{"compound": "Co3Sn(PO4)4", "space_group": "Pm", "method": "r2SCAN+U", "formation enthalpy [eV/atom]": -2.03}